According to rev-vdW-DF2//r²SCAN+rVV10, the reaction Ni* + 2 HCl(g) + pyridine(g) → NiCl2(py)(g) + H2(g) (py = pyridine) at the added Ni atom (originally bonded to 3 Ni) on Ni(111) with an adatom (1.30 nm² supercell) (remark: not checked against measurements) has an overall reaction energy per atom removed of -0.91 eV. According to r²SCAN on HSE06 geometries, Ca on Hf's site next to W on Hf's site in monoclinic HfO2 [P21/c] (charge -1, spin 1/2, about C1 symmetry, nucleus: O with 1 W at 1.91 Å, 1 Hf at 2.03 Å and 1 Ca at 2.22 Å, 1.91 Å from the atom with the most spin) has a net spin on the atom (in its Voronoi cell) of 0.024 electrons. According to r²SCAN, substitutional Co on Ni sites at the (101) twin boundary of MnP-type NiSi (substituted for the most compressed Ni atom, one solute atom per 1.01 nm² of grain boundary) (remark: not checked against measurements) has a segregation energy from a substitutional site in bulk NiSi (negative if bound) of 0.28 eV. According to DFT-LDA, α-In2Se3-type monolayer In2S2Se (S-In-Se-In-S, bottom to top) (polar initial geometry, 4-coordinated metal lower and 6-coordinated metal upper, then relaxed) (remark: not checked against measurements; another form is lower than the polar one) has a valence band maximum relative to the vacuum above of -6.750 eV and a conduction band minimum relative to the vacuum above of -6.035 eV. At the r²SCAN on r²SCAN+rVV10 geometries level, the reaction In-O + H2 → In-H + H-O of one molecule with one In-O bond in amorphous In2O3 (at one 2.05 Å bond picked for a low product, with the attacked In bonded to 5 O, and the leaving O to 3 In at angles of 100° and 141° to the bond) (remark: not checked against measurements; a learned potential made the glass; the search is unsure in glasses with a metal) shows an energy of the molecule beside the bond before it reacts (relative to the free gas and the empty glass) of 0.87 eV. According to r²SCAN, a near-interfacial C_i defect in the SiO2-on-4H-SiC(11-20) structure (in a-SiO2, 0.7 Å from interface 2, nearest neighbours 1 C + 1 O (q = +2) and 1 O + 2 Si (q = -2)) (remark: one site in one model; includes a wider rearrangement of the stack; the same calculation in HSE06 missed its lab check) has an effective correlation energy U (charge +1) of -1.19 eV and an effective correlation energy U (charge 0) of 2.58 eV. At the B2GP-PLYP-D3(BJ)//ωB97X-D3(BJ) level, gaseous CrO2(OiPr)2 (name: diisopropoxodioxochromium) (remark: not checked against measurements; the double hybrid and the other functionals disagree; spin-contaminated) shows a vertical ionization energy of 13.16 eV, an adiabatic electron affinity of 1.15 eV and an anion vertical detachment energy of 1.51 eV. According to transition-state theory on r²SCAN+rVV10, Ti single adatom on one-layer MoS2, 3% biaxial stretch (remark: this method missed its lab check on barriers; may depend on the cell and k-mesh; functionals disagree on its spin) has a rate per path of hopping in the easiest direction (25 °C) of 570000 s⁻¹, a rate per path of hopping in the easiest direction (100 °C) of 1.4e+07 s⁻¹, a rate per path of hopping in the easiest direction (250 °C) of 5.3e+08 s⁻¹ and a rate per path of hopping in the easiest direction (400 °C) of 4e+09 s⁻¹. According to ωB97M-V/SMD//B3LYP-D4, aqueous-phase hydrolysis of the B–N linkage in the cluster B(NH2)(OH)-NHB(NH2)2 modelling boron nitride (pure water, 3 explicit water molecules added, via the associative pathway) (remark: this method missed its lab check) has a gas-phase electronic part of the Gibbs energy barrier at 25 °C of 27.7 kJ/mol, a continuum solvation part of the Gibbs energy barrier at 25 °C of 6.0 kJ/mol, a zero-point part of the Gibbs energy barrier at 25 °C of 1.6 kJ/mol, a thermal enthalpy part of the Gibbs energy barrier at 25 °C of -6.4 kJ/mol and an entropic (-TΔS) part of the Gibbs energy barrier at 25 °C of 56.9 kJ/mol. At the r²SCAN ΔSCF on r²SCAN+rVV10 geometries level, a surface Al atom (bonded to 3 O, and to Cl of the adsorbate; 0.3 Å above the adsorbate-free surface's top heavy atom) beside intact adsorbed SiH3Cl on bare, unpassivated (0001) surface of the α polymorph of Al2O3 (0.73 nm⁻² coverage) (remark: its lab check passed, but had no case like this; partly dissociated, with a bond stretched by over 18%; at best metastable, as a reacted form is lower; a bond of the surface opens) shows a core-level Al 2p3/2 binding-energy shift (relative to the substrate's own line) of -0.29 eV, an initial-state part of the Al 2p3/2 shift (relative to the substrate's own line) of -0.59 eV and a final-state (screening) part of the Al 2p3/2 shift (relative to the substrate's own line) of 0.30 eV. At the ωB97M-V//r²SCAN+rVV10 level, the reaction Hf(dmae)2* + 2 F* → Hf vacancy + HfF2(dmae)2(g) (dmae = 2-dimethylaminoethoxide) at a top Hf atom (originally bonded to 6 F) on (100) surface of HfF4 (1.52 nm² supercell) (remark: not checked against measurements; a state may be metastable) shows a desorption energy of the etch product of 4.44 eV. According to r²SCAN, a Ga atom (bonded to 4 O; 2.38 Å from the defect) at an O vacancy holding one H (charge +1; as H on metal; the missing O was bonded to 1 In, 2 Ga and 1 Zn; nearest metals Ga at 2.0 Å, Zn at 2.1 Å, In at 2.3 Å, Ga at 2.4 Å and Ga at 3.4 Å) in amorphous indium gallium zinc oxide with an atomic ratio of In:Ga:Zn = 2:3:1 (remark: such values missed their lab check; a learned potential made the glass; includes a lasting rearrangement of the glass) has a quadrupole coupling C_Q of ⁷¹Ga of -16.7 MHz and a field-gradient asymmetry η of 0.38. According to r²SCAN, a Ga atom (bonded to 4 O; to 5 O without the defect; 3.86 Å from the defect) at an O vacancy (charge +2; the missing O was bonded to 2 Ga and 1 Zn; nearest metals Ga at 1.6 Å, Ga at 2.0 Å, Zn at 2.4 Å, Ga at 3.3 Å and Zn at 3.3 Å) in amorphous In-Ga-Zn oxide (In:Ga:Zn = 1:3:6) (remark: not checked against measurements; a learned potential made the glass; includes a lasting rearrangement of the glass; without the cell's charged background, about 0.2 eV higher per unit of positive charge; with the core hole its sign may differ) has an initial-state Ga 1s binding-energy shift (relative to its element's mean in the defect-free film) of 0.33 eV and an initial-state Ga 1s binding-energy shift (relative to the same atom without the defect) of 0.42 eV. According to r²SCAN+rVV10, Nb on W's site beside Cl on S's site in free-standing monolayer 2H-WS2 (remark: not checked against measurements) has a binding energy (positive if they attract) (between neutral defects) of 2.04 eV. According to GGA-PBEsol, I atom adsorption on the (0001) surface of Ru [P6_3/mmc, No. 194] (dense-packed B step with triangular microfacets, non-reconstructed (01-19) vicinal with an A-B-A-B step sequence and 10.5 Å mean step spacing, fcc-site I* at the step, bound to 2 Ru_edge and 1 Ru_terrace, one every 8.1 Å of step) (remark: not checked against measurements) has an energy relative to its best terrace site of -0.18 eV. According to r²SCAN+rVV10, the band of the O-H stretch of weakly hydrogen-bonded OH bonded to Si (the lower in wavenumber of 2 such; one mode per cell) at the reacting site before the step O-SiMe3* + SiCl4 → O-SiCl3* + SiMe3Cl (earlier: SiMe3(NMe2) binds at O-H and loses NMe2 as HNMe2) on hydroxylated (101) face of α-cristobalite SiO2 with 4.9 OH nm⁻² present as single silanols (1.6 nm² surface cell) (remark: such values missed their lab check in r2SCAN+rVV10; rough for a hydrogen-bonded group) has an anharmonic wavenumber (Morse estimate) of 3499 cm-1.